- CClN [Pmmn], cell parameters taken from CBrN: HLE17 electron band mass 1.15 m0
- Li2AuTaSe2S2 [Fmm2]: DFT-r2SCAN electron band mass 0.37 m0